CaPd₆Bi (P4/mmm) by MS2 → N(E) within ~0.4 eV of EF 0.580 states/eV per atom
BaCaIrGa (R3m) by r2SCAN → N(E) within ~0.4 eV of EF 0.791 states/eV per atom
half-Heusler MgPtSn, neutral V_Sn center, 24-atom cell by vdW-DF-C09 (remark: doubtful) → N(E) within ~0.4 eV of EF 0.466 states/eV per atom
Ag7Cu (Cmmm), neutral Ag vacancy (next to 12 Ag), 32-atom cell by LDA (remark: doubtful) → N(E) within ~0.4 eV of EF 0.258 states/eV per atom
Y5ZrSb6 (C2/m), neutral Sb vacancy (site 2 of 2), 36-atom cell by WC → N(E) within ~0.4 eV of EF 0.376 states/eV per atom
NbWS₃Te (Pmm2), Fe_W center (6-fold site), 12.5% Fe by HSE06 → N(E) within ~0.4 eV of EF 0.215 states/eV per atom
Hf₅Ga₂Sb (Fmmm), neutral Hfᵢ center, 32-atom cell by HSE06 → N(E) within ~0.4 eV of EF 0.631 states/eV per atom
Hf12Al3Sn (P4/mmm), neutral Sn-on-Al antisite (site 2 of 2), 32-atom cell by r2SCAN → N(E) within ~0.4 eV of EF 0.812 states/eV per atom